We ran HSE06-D3(BJ)//r²SCAN+rVV10 on the etch step (*O)SiF3 + ClF3(g) → *OClF2 + SiF4(g) (ClF3 breaking the last Si-O back bond; once the site has reacted with 2 HF) on α-cristobalite SiO2(101) with 4.9 single silanols per nm² (1.63 nm² cell) (remark: r2SCAN+rVV10 missed its lab check on barriers; a higher saddle may lie on the way; a lower path may exist; the saddle covers only a later part of the step) and found that its E(TS) − E(adsorbed reactants) is 0.95 eV, its E(TS) − E(separated reactants) is 0.58 eV and its overall E$_a$ (max. rise from any state to a later one, incl. desorption) is 0.95 eV.